Computed values

Compound	Symmetry	System	Theory	Remark	Result
amorphous Si₃N₄ terminated with 4.3 F atoms and 4.3 NH groups per nm²	-	etch step (*N)2SiF2 + ClF3(g) → (*N)SiF3 + *N(ClF2) (ClF3 breaking the Si-N back bond; once the site has reacted with 1 HF), attack on the 1.72 Å bond of the Si with pre-reaction bonds to F (1.58, 1.58 Å) and N (1.72, 1.74 Å), in a cell of 1.16 nm²	rev-vdW-DF2//r²SCAN+rVV10	not checked against measurements; one patch of a glass that a learned potential made; one site of one small amorphous model; the surface is metastable, as it has a lower form	binding energy of the reactant to the surface (negative if bound) -0.65 eV; relative energy of the product at the best site found (separated reactants as zero) -2.30 eV
amorphous In-Zn-O with In:Zn = 1:3	-	O atom (neighbours Zn at 1.92 Å (which has 4 O), Zn at 1.94 Å (4 O), Zn at 1.96 Å (4 O), Zn at 2.25 Å (5 O)), no defects, quench no. 5, restructured to lower energy, spectral broadening 1 eV, energy calibration based on the experimental peak position of ZnO	r²SCAN with half a core hole	such values missed their lab check; a learned potential made the glass	onset energy of the oxygen K-edge NEXAFS spectrum at the 0.25 Mb level 531.72 eV; spectral centroid Ec of the oxygen K-edge absorption in the range 528 to 548 eV 538.93 eV; photon energy of the 1st of 3 absorption maxima at the oxygen K edge 535.0 eV; absorption peak position E_peak at the O K edge (peak 2 of 3) 541.6 eV; energy position of peak 3 of 3 in the O K-edge absorption spectrum 546.8 eV
MgO	Fm-3m	S on O's site, charge +1, spin 1/2, about D2h symmetry, nucleus: Mg with 6 O at 2.10 to 2.11 Å, 3.63 Å from the atom with the most spin, mean of 4 alike	PBEsol on HSE06 geometries	-	²⁵Mg nuclear quadrupole coupling constant -0.26 MHz; site spin magnetisation (Voronoi-cell integration) -0.001 electrons
rutile SnO2	P42/mnm	N on O's site next to a vacancy of O, charge +1, Cs but nearly C2v symmetry	HSE06 at r²SCAN's lattice	-	average distance between the defect N atom and 2 neighboring Sn atoms 1.974 Å
alpha-quartz O₂Si	#154	nearest-neighbor Oᵢ–Hf_{Si} pair, charge +2, spin 1, about C1 symmetry, nucleus: O with 2 Si at 1.61 to 1.62 Å, 2.57 Å from the atom with the most spin	HSE06 hybrid DFT	-	¹⁷O principal hyperfine coupling constant (smallest in magnitude) -0.58 MHz; ¹⁷O HFC principal value Aii (second largest in magnitude) -0.67 MHz; ¹⁷O principal hyperfine coupling constant (largest in magnitude) -5.34 MHz; A_iso^core(¹⁷O) 0.96 MHz
wurtzite BeO	#186	Bi_{Be} center	DD-RSH-CAM	-	d_min(Bi–O), q = +3 1.92 Å; Bi off-site displacement, q = +3 0.16 Å; d_min(Bi–O), q = +2 2.01 Å; Bi off-site displacement, q = +2 0.03 Å; d_min(Bi–O), q = +1 2.09 Å; Bi off-site displacement, q = +1 0.02 Å
a single B adatom on bare GaN(10-10)	-	-	r²SCAN+rVV10	this method missed its lab check on barriers; the search for paths was incomplete; the adatom is metastable, as it's lower once it enters or rearranges the surface; it may sink or react before it hops	ΔE_hop, easy direction 1.405 eV; hopping diffusion barrier along the second easiest direction 3.520 eV
W(110), with half a layer of O in threefold hollows (2×1)	-	O atom (in O2Ru; bonded to Ru, and to 3 W of the surface) of reacted RuO4 (split into O2Ru (on W) and 2 × O (on W)), coverage 0.88 per nm²	r²SCAN on r²SCAN+rVV10 geometries	other products may be lower	Bader atomic charge q(O) in the electronic ground state -1.09 e; q_Bader(O) with the core hole (hole charge included) -0.74 e; Bader electrons gained by the adsorbate upon core-hole creation (overestimates the charge transfer) 0.72
slab of Si₀.₅Ge₀.₅(100)-(2×1) with one H at each end of every surface dimer	-	recoil ejection of SiH from the surface, kick 50° from the outward normal at a random open azimuth to the group SiH as a whole, which has 3 Si-Ge bonds to the surface and whose Si lies 1.47 Å below the highest atom, 1.22 nm² cell at 0 K	r²SCAN molecular dynamics	not checked against measurements; it passes close to another atom	recoil ejection threshold for Si leaving as SiH₂ 8.40 eV
adatom of H on free-standing monolayer WSe2 (2H) under 2% biaxial compression	-	-	HSE06 hybrid DFT	the same atoms are lower as another defect; such values missed their lab check	(+/0) donor level above the valence band 0.84 eV; (+/0) donor level below the conduction band 1.31 eV; defect level ε(+1/0) with respect to the vacuum level -4.56 eV; (0/-) acceptor level above the valence band 1.68 eV; (0/-) acceptor level below the conduction band 0.47 eV; defect level ε(0/-1) with respect to the vacuum level -3.73 eV
CH₂NCH* dissociation to CHNCH* + H* at the (111) surface of platinum	-	-	harmonic transition-state theory on rev-vdW-DF2	this method missed its lab check on barriers	log10 k_fwd (s⁻¹) at 200 °C 6.0; log10 k_fwd (s⁻¹) at 300 °C 7.3; log10 k_fwd (s⁻¹) at 400 °C 8.2; log10(k_rev/s⁻¹) at 300 °C, per site at unit coverages 7.0
5-fold site on the ScF₃(100) surface	-	reaction Sc(NMe3)2* + 3 F* → Sc vacancy + ScF3(NMe3)2(g) at a top Sc atom (originally bonded to 5 F), 1.62 nm² surface cell	r²SCAN+rVV10	not checked against measurements; a state may be metastable; includes a rearrangement of the surface; the vacancy's form may be peculiar to r2SCAN+rVV10	etch product desorption energy 3.88 eV
hydroxylated monoclinic HfO2(-111), with 2.3 terminal OH, 2.3 bridging OH and 2.3 H2O per nm²	-	Mo atom (bonded to 2 O and 2 Cl, and to 2 O of the surface) of intact adsorbed MoO2Cl2, coverage 0.76 per nm²	r²SCAN on r²SCAN+rVV10 geometries	a bond of the surface opens; less sure, as electrons probably drifted into a level that the hole pulls down	q_Bader(Mo) with the core hole (hole charge included) 2.29 e; Bader electrons gained by the adsorbate upon core-hole creation (overestimates the charge transfer) 0.52
hydroxyl-covered anatase TiO₂(001) with a terminal OH density of 4.7 × 10¹⁴ cm⁻²	-	surface Ti atom (bonded to 6 O; 1.5 Å below the adsorbate-free surface's top heavy atom) beside intact adsorbed trisilylamine, surface coverage 0.78 nm⁻²	r²SCAN ΔSCF on r²SCAN+rVV10 geometries	its lab check passed, but had no case like this; the real surface's full reconstruction is left out; less sure, as electrons probably drifted into a level that the hole pulls down; less sure for a transition metal in a compound	EB(Ti 2p3/2) − EB(substrate Ti 2p3/2) -0.19 eV; Ti 2p3/2 core-level shift from the substrate line (final-state part only) 0.14 eV
amorphous 1:3:6 indium-gallium-zinc oxide	-	O atom (bonded to 1 In and 3 Zn; 2.73 Å from the defect) at an O vacancy with one H 4.2 Å away (charge -1; as H on metal; the missing O was bonded to 1 Ga and 3 Zn; the metals nearest to the vacant site are Zn at 1.4 Å, Zn at 1.4 Å, Zn at 1.6 Å, Zn at 3.4 Å and Zn at 3.4 Å)	r2SCAN meta-GGA	such values missed their lab check; a learned potential made the glass; metals trap two of the electrons, and in HSE06 such forms are almost never as stable as charge +1	¹⁷O NMR quadrupolar coupling parameter C_Q 2.40 MHz; electric-field-gradient (EFG) asymmetry η 0.36
cluster of 4 Nb atoms on the bare (0001) surface of α-Al₂O₃	-	lowest-lying isomer found, unreacted with the support	DFT (PBEsol)	the same calculation in r2SCAN+rVV10 missed its lab check; the flat form isn't level	energy per atom to break the cluster up completely into isolated adatoms on the surface 1.96 eV; energy to remove one atom from the cluster as an isolated adatom 2.63 eV; energy per atom relative to the bulk metal 2.25 eV; energy cost of dividing into two surface-bound clusters with 2 and 2 atoms 3.87 eV
bare Mo(110)	-	band of the scissor of CH2 bonded to three Mo (one mode per cell) at the reacting site after the step Me* → CH2* + H* (earlier: Me is adsorbed alone), 1.1 nm² cell	r²SCAN+rVV10	not checked against measurements; the product may have lower forms	IR intensity per cell from the dynamic dipole normal to the surface 5.9 km/mol
AlN	-	nearest-neighbor Hf_{Al}–Ge_{Al} pair, charge -2, atom: N with 3 Al at 1.78 to 1.95 Å and 1 Hf at 2.01 Å, 2.0 Å from the defect	r2SCAN meta-GGA	-	ground-state q_Bader(N) -2.20 e; N Bader charge variation ΔQ with respect to the perfect lattice 0.21 e
amorphous 3:2:1 indium-gallium-zinc oxide	-	nearest metal to an H on metal at interstitial H (charge -1)	r²SCAN ΔSCF	not checked against measurements; a learned potential made the glass; without the cell's charged background, about 0.2 eV higher per unit of positive charge; some sites aren't minima in HSE06; some sites include a lasting rearrangement of the glass; most sites probably have a lower form	mean In 3d core-level binding-energy shift over 16 In sites (relative to the In mean in the defect-free film) -0.08 eV; lowest shift in In 3d core-electron binding energy (ΔCEBE) among 16 indium sites, measured from the indium mean in the defect-free film -0.79 eV; maximum ΔEB(In 3d) over 16 In-occupied sites, referenced to the mean for In in the defect-free film 0.37 eV; ΔBE(In 3d) vs. the defect-free film's In mean, avg. of the 5 sites bonded to 4 O + 1 H -0.15 eV; ΔBE(In 3d) vs. the defect-free film's In mean, avg. of the 10 sites bonded to 5 O + 1 H -0.03 eV
RhAl	Pm-3m	Au migration by the vacancy mechanism, on Rh's site, paired with a vacancy of Rh	r2SCAN meta-GGA	not checked against measurements	Eb(solute–vacancy), with Eb > 0 for attraction 0.42 eV
prereaction complex for gas-phase formation of VO(NH₂NH)Cl₂ and HCl from VOCl₃ and N₂H₄ by protonolysis	-	in the singlet electronic state	ωB97X-D3(BJ)	-	entropy relative to the separated reactants at 298 K and 1 bar -158.8 J/(mol K); net Hirshfeld charge on the first reactant moiety -0.29 e
bare Ir(111)	-	band of the in-plane vibration of H bonded to three Ir (the lower in wavenumber of 2 such; one mode per cell) at the reacting site after the step SiHMe3 → SiMe3* + H*, 1.0 nm² cell	r²SCAN+rVV10	not checked against measurements; the product may have lower forms	IR intensity per cell from the dynamic dipole normal to the surface 0.0 km/mol
m-O₂Zr	-	nearest-neighbor Y_{Zr}–N_{O} pair, charge +1, spin 1/2, on the O site with 3 Zr at a mean 2.09 Å, about C1 symmetry, nucleus: Zr with 7 O at 2.04 to 2.30 Å, 3.14 Å from the atom with the most spin	r²SCAN on HSE06 geometries	the isotropic part lacks core polarization; in a test radical the isotropic part was over 25% off the all-electron value	b(⁹¹Zr) (axial hf coupling, A∥ = a + 2b) -2.85 MHz
MoBr4 adsorbed on Si-terminated Mo3Si(110) precovered with 5.9 I per nm²	-	1.35 nm² cell	rev-vdW-DF2	an adsorbed state may be short-lived	total net Bader charge summed over the adsorbate atoms -0.03 e; ΔΦ (after minus before adsorption) 0.01 eV; wavenumber of the stiffest harmonic adsorbate mode 311 1/cm
1T-HfS₂	-	B_{S} center, each chemical potential set to the energy per atom of the pure element	HSE06 hybrid DFT	not converged with the cell's size; an unsure finite-size correction; not checked against measurements	energy of formation for net charge +5 with the electron chemical potential at the VBM 0.12 eV
zircon-type HfO₄Si	-	nearest-neighbor Hᵢ–La_{Hf} pair, charge +2, spin 1, about C1 symmetry, nucleus: Si with 4 O at 1.60 to 1.65 Å, 1.65 Å from the atom with the most spin	r²SCAN on HSE06 geometries	the defect's images may have set the spin's place	site spin magnetisation (Voronoi-cell integration) -0.009 electrons
cubic Ge	#227	substitutional Se on the Ge site at the 30° Shockley partial dislocation, Burgers vector 1/6⟨112⟩, line along ⟨110⟩, glide plane (111), core structure: glide set, with its core atoms paired along the line, one defect per 16.1 Å of line	r2SCAN meta-GGA	not checked against measurements	charge transition level ε(+2/+1) in the bulk, relative to the VBM 0.10 eV
formation of Ta(GeH₂Cl)(CH₃)₃Cl from Ta(CH₃)₃Cl₂ and GeH₂ via gas-phase insertion	-	-	ωB97X-D3(BJ)	the bond is only partly broken in the product	entropy of reaction at 298 K and 1 bar -186.3 J/(mol K); zero-point vibrational energy contribution to the heat of reaction 22.4 kJ mol⁻¹
AsGa	-	nearest-neighbor S_{As}–Ga_{As} pair, charge 0, spin 1/2, about C1 symmetry, nucleus: As with 4 Ga at 2.45 to 2.49 Å, 3.94 Å from the atom with the most spin	PBEsol on HSE06 geometries	sensitive to the k-mesh	site spin magnetisation (Voronoi-cell integration) 0.059 electrons
interstitial carbon near the interface between amorphous Al₂O₃ and the underlying amorphous InGaZn₄O₇	-	on the amorphous InGaZn₄O₇ side of interface 1 at 1.8 Å, 3 O neighbours in the +4 state and 1 O + 2 Zn in the 0 state	HSE06 hybrid DFT	one site in one model; this method missed its lab check	Fermi contact term of the C1̄3 hyperfine interaction on the highest-spin-density atom, charge state +1 12.9 MHz
amorphous Ga-Zn-O with Ga:Zn = 5:1	-	14 O atoms (those within 4 Å of the defect) at an O vacancy (charge 0; the missing O was bonded to 3 Ga; nearest metals Ga at 1.5 Å, Ga at 1.7 Å, Ga at 2.9 Å, Ga at 3.0 Å and Zn at 3.5 Å)	r2SCAN meta-GGA	not checked against measurements; a learned potential made the glass	average initial-state O 1s core-level binding energy shift relative to the same atoms in the defect-free structure -0.06 eV
reaction H2* + Cl* → HCl* + H* on Si-terminated PtSi(011) (axes b < a < c) precovered with 6.3 Cl per nm²	-	surface cell area 1.58 nm²	r²SCAN+rVV10//rev-vdW-DF2	the same calculation in rev-vdW-DF2 missed its lab check on clean surfaces' barriers; the surface itself rearranges	reverse activation energy relative to the separately adsorbed products 0.77 eV